{"compound": "VMnFe6", "space_group": "Pm-3", "method": "r²SCAN", "V 3d PDOS at EF (states/eV/V atom)": 0.55, "Mn 3d PDOS at EF (states/eV/Mn atom)": 0.64, "Fe 3d PDOS at EF (states/eV/Fe atom)": 0.45}
{"compound": "tetragonal Ru3Pt5", "space_group": "P4/mmm", "method": "r²SCAN", "g(EF) [per eV per atom]": 1.19}
{"compound": "CsYVBr6", "space_group": "P312", "method": "r2SCAN+U+rVV10", "energy separation between the spin-up and spin-down valence band maxima [eV]": 1.63, "energy separation between the spin-up and spin-down conduction band minima [eV]": 0.05}
{"compound": "FeHfSbO6", "space_group": "P42nm", "method": "HSE06", "largest magnitude of the magnetisation integrated over one Fe-centred atomic sphere [Bohr magnetons]": 4.10}
{"compound": "orthorhombic Ba2CuSi", "space_group": "Amm2", "method": "r²SCAN", "g(EF) [per eV per atom]": 0.65}
{"compound": "orthorhombic Sr3CaGa2", "space_group": "Immm", "method": "r²SCAN", "K0 [GPa]": 23}
{"compound": "Zn3AsP", "space_group": "P21/m", "method": "r²SCAN", "closest Zn–P contact distance [Å]": 2.30, "closest Zn–As contact distance [Å]": 2.54}
{"compound": "orthorhombic LaAg3Ga", "space_group": "Cmcm", "method": "r²SCAN", "EFG Vzz (La) [×10²¹ V/m²]": -3.57, "EFG asymmetry parameter η at the La site": 0.79, "unsigned quadrupole coupling constant (QCC) of La [MHz]": 17.8, "maximum lanthanum nuclear quadrupole resonance (NQR) frequency [MHz]": 3.56, "EFG Vzz (Ga) [×10²¹ V/m²]": -1.09, "EFG asymmetry parameter η at the Ga site": 0.99}
{"compound": "orthorhombic CsNa2CrH6", "space_group": "Pnnm", "method": "r²SCAN", "electron effective mass [m₀]": 0.77}
{"compound": "orthorhombic Cu5Au6Zn", "space_group": "Immm", "method": "r²SCAN", "optical reflectivity R at 450 nm [%]": 50, "optical reflectivity R at 550 nm [%]": 66, "optical reflectivity R at 633 nm [%]": 80, "optical reflectivity R at 650 nm [%]": 83}
{"compound": "monoclinic CuIrAsO6", "space_group": "C2/c", "method": "r2SCAN+U", "E_f [eV/atom]": -1.02}
{"compound": "trigonal PdTiTeO6", "space_group": "P-31c", "method": "r²SCAN", "tellurium 5p occupation number per atom": 1.2, "mean energy of the filled tellurium 5p states measured from the valence band edge [eV]": -6.23, "oxygen 2p occupation number per atom": 4.9, "mean energy of the filled oxygen 2p states measured from the valence band edge [eV]": -3.37}
{"compound": "rhombohedral La2NF", "space_group": "R-3m", "method": "r²SCAN", "real dielectric function ε1(633 nm)": -7.0, "Im(ε) at 633 nm": 5.2}
{"compound": "rhombohedral Y8C3NSe4", "space_group": "R-3m", "method": "r²SCAN", "average QTAIM charge of Y [e]": 1.84, "average QTAIM charge of C [e]": -2.32, "average QTAIM charge of N [e]": -2.01, "average QTAIM charge of Se [e]": -1.44}
{"compound": "monoclinic La3AsN", "space_group": "C2/m", "method": "r2SCAN+rVV10", "modulus of rigidity [GPa]": 25.7, "Young's modulus of elasticity [GPa]": 66.3, "Poisson's ratio": 0.29, "calculated density [g cm⁻³]": 6.04, "incompressibility K [GPa]": 51.5, "AU": 0.44}
{"compound": "Zr2ZnN", "space_group": "Cmcm", "method": "r²SCAN", "zirconium 4d occupation number per atom": 2.9, "mean energy of the filled zirconium 4d states measured from the Fermi level [eV]": -2.61, "zinc 3d occupation number per atom": 9.9, "mean energy of the filled zinc 3d states measured from the Fermi level [eV]": -7.23, "nitrogen 2p occupation number per atom": 4.1, "mean energy of the filled nitrogen 2p states measured from the Fermi level [eV]": -5.22}
{"compound": "Ti5MnGa2", "space_group": "I4/mmm", "method": "r²SCAN", "mean Bader basin volume V_Bader of Ti [Å^3]": 12.5, "mean Bader basin volume V_Bader of Mn [Å^3]": 20.8, "mean Bader basin volume V_Bader of Ga [Å^3]": 20.4}
{"compound": "tetragonal LiAg", "space_group": "I4_1/amd", "method": "r²SCAN", "unscreened free-electron (Drude) plasma energy [eV]": 6.80, "lowest unscreened intraband plasma energy over electric-field directions [eV]": 6.60, "ħω of the lowest plasmon [eV]": 8.16, "localised surface plasmon Q factor (−ε1/ε2) for 633 nm light": 2.2, "solar absorptance at zero transmittance [%]": 16, "daylight transmittance of a 10 nm film [%]": 44}
{"compound": "Mn14FeGa", "space_group": "Cmmm", "method": "r²SCAN", "magnetic moment on the iron atom [Bohr magnetons]": 2.00, "magnetic moment on the gallium atom [Bohr magnetons]": -0.11}
{"compound": "monoclinic Rb2PO3", "space_group": "C2/m", "method": "r2SCAN+SOC", "spin splitting ΔEVB [meV]": 0.00, "linear spin-splitting coefficient for holes [eV Å]": 0.00, "spin splitting of the conduction band [meV]": 0.00, "conduction-band spin-splitting constant α [eV Å]": 0.00}
{"compound": "monoclinic NaFe2Cl6", "space_group": "C2", "method": "r2SCAN+U+rVV10", "iron 3d occupation number per atom": 6.0, "mean energy of the filled iron 3d states measured from the valence band edge [eV]": -4.87, "chlorine 3p occupation number per atom": 5.6, "mean energy of the filled chlorine 3p states measured from the valence band edge [eV]": -2.58}
{"compound": "Y5Ga2Ge2", "space_group": "Cmce", "method": "r²SCAN", "atomic volume [Å3/atom]": 24.7}
{"compound": "CuScOS", "space_group": "P4/nmm", "method": "r²SCAN", "E_f [eV/atom]": -2.09}
{"compound": "orthorhombic WFeCo", "space_group": "Imma", "method": "r²SCAN", "N(EF) with SOC [per eV per atom]": 1.11, "atomisation energy per atom including spin-orbit effects [eV/atom]": 5.50}